Crystal  Space group  Functional  Calculated energy gap [eV]  expt.
orthorhombic CaCl2  Pnnm  DFT-HSE06  6.96  band gap 10.5 eV (single crystal, XPS and quantum yield)